Calculations on the reaction C6H6O3P* + H* → PhPO3H2 at a full inhibitor layer of phenylphosphonic acid (bound by PhPO3H2 + OH* → PC6H6O3* + H2O; 3.6 per nm²) on amorphous Al₂O₃ with 7.2 OH per 100 Å² of surface (surface cell area 1.11 nm²) with optB88-vdW//r2SCAN+rVV10 (remark: r2SCAN+rVV10 missed its lab check on layers' densities and losses; one patch of a glass that a learned potential made; other bonds change too; the slab has a lower form) yield a ΔE_rxn to the adsorbed products of 1.50 eV, a reaction energy with products at infinite separation of 4.19 eV and a by-product desorption energy of 2.69 eV.